First-principles data

A manganese-on-iron substitution in intermetallic FePtNi$_{2}$ [No. 123] (on 1 of 8 sublattice sites) was studied in r2SCAN, where its average DOS within approximately ±0.4 eV of the Fermi level equals 0.562 states/eV per atom, its spin polarization near E$_{F}$ equals -54.30 %, its total spin moment m$_{s}$ of the cell equals 42.91 Bohr magnetons and its largest atomic spin magnetic moment equals 3.915 Bohr magnetons. Within r2SCAN+D3(BJ)-ATM, a gold-on-zinc substitution (site 3 of 3) in intermetallic Sr$_{2}$Pd$_{3}$CuZn$_{4}$ [No. 115] (12.5% Au doping) is found to have an average DOS within approximately ±0.4 eV of the Fermi level of 0.363 states/eV per atom. Within HISS, a cadmium-on-aluminum substitution in beta1-Cu$_{3}$Al [No. 225] (12.5% Cd doping) is found to have an average DOS within approximately ±0.4 eV of the Fermi level of 0.209 states/eV per atom. A lead-on-germanium substitution (next to 6 Pd and 3 Sc) in ScPdGe (scandium palladium germanide) [No. 157] (on 1 of 9 sublattice sites) was studied in HSE06, where its average DOS within approximately ±0.4 eV of the Fermi level equals 0.396 states/eV per atom.